{"compound": "Sn4AuK3", "space_group": "#59", "method": "r²SCAN", "calculated E_g [eV]": 0.62}
{"compound": "Co2Fe8Ge", "space_group": "#12", "method": "r²SCAN", "max. atomic moment [μB]": 2.90, "μ_0M_s [T]": 2.21, "unsigned degree of spin polarisation at E_F [%]": 38, "energy advantage of parallel spin alignment over the best alternative arrangement [meV per magnetic atom]": 117}
{"compound": "Ru2ZrY", "space_group": "#123", "method": "GGA-PBEsol", "bulk modulus K [GPa]": 159}
{"compound": "Sc2Co12P7", "space_group": "P-6", "system": "(10-10) surface", "method": "r²SCAN", "remark": "on the CoP side of (10−10), with the saddle 0.44 eV below the gas", "r²SCAN barrier height E_b for dissociative chemisorption of gaseous NH3 [eV]": 0.00}
{"compound": "Bi2OS2", "space_group": "#129", "method": "r²SCAN+rVV10", "ΔE_vac across an isolated layer [eV]": 0.00}
{"compound": "SnPbS2", "space_group": "#26", "method": "HSE", "calculated E_g [eV]": 1.18, "observed": "SnPbS2 (Pnma): optical gap 1.05 eV"}
{"compound": "AlCuP2S6", "space_group": "#146", "method": "r²SCAN", "volume [Å³ per atom]": 20.8}
{"compound": "Na3GeTe3", "space_group": "#14", "method": "r²SCAN+rVV10", "heat of formation [eV/atom]": -0.78}
{"compound": "(10-1) PbNa4O4 surface", "space_group": "#2", "method": "r²SCAN+rVV10", "surface energy σ [J/m^2]": 0.68}
{"compound": "(010) V47LaN24 surface", "space_group": "#8", "method": "r²SCAN", "surface energy σ [J/m^2]": 2.49}
{"compound": "SnCdCu2Te3S", "space_group": "#8", "method": "r²SCAN", "calculated E_g [eV]": 0.17}
{"compound": "Sn3BaO7", "space_group": "#190", "method": "HSE", "heat of formation [eV/atom]": -1.72}
{"compound": "SnRu2U2", "space_group": "#127", "method": "r²SCAN", "volume [Å³ per atom]": 20.2}
{"compound": "(0001) SnCaTeO6 surface", "space_group": "#149", "method": "r²SCAN", "surface energy σ [J/m^2]": 0.89}
{"compound": "(001) Fe5SiB2 surface", "space_group": "#140", "method": "RPBE", "remark": "on (001), next to Fe", "RPBE energy barrier for dissociative chemisorption of H2(g) [eV]": 0.20, "RPBE transition-state energy for H2 dissociation [eV]": 0.20, "E_ads(dissociated H2, adjacent fragments, RPBE) [eV]": -0.41}
{"compound": "(0001) CuGeAsS surface", "space_group": "#160", "method": "RPBE", "E_ads(C) from RPBE [eV]": 4.04}